DFT results

According to r2SCAN meta-GGA, SrLa3Fe (Pm-3m) has a net spin moment of 0.00 μB per atom.
At the r2SCAN meta-GGA level, Ta2Ru3 (I4/mmm) shows an average Bader charge of Ta of 1.37 e and an average Bader charge of Ru of -0.91 e.